Calculated properties

gaseous ZrF4(AsH3), name: (arsine)tetrafluorozirconium
functional: ωB97X-D3(BJ)
Hirshfeld charge on the Zr atom: 0.87 e
Hirshfeld charge on each F atom: -0.28 e
Hirshfeld charge on the arsine ligand: 0.25 e